First-principles data

1. orthorhombic hafnia [Pca2<sub>1</sub>], hydrogen interstitial (H<sub>i</sub>), net spin moment: 0 μB for charge +1, 1 μB for charge 0: HISS (remark: one charge is never the lowest (negative U); such values missed their lab check) vertical photoionisation energy for electron release from charge state 0 2.42 eV, photon energy of vertical emission on hole capture at charge 0, if radiative 4.55 eV